crystal	space group	theory	remark	result
trigonal Cs₂IrF₆	P3̄m1, #164	HSE06 hybrid DFT	doubtful	theoretical bandgap 2.15 eV
monoclinic Ni₁₀HgAu	C2/m, #12	HSE06 hybrid DFT	doubtful	cell volume per atom 12.6 Å3/atom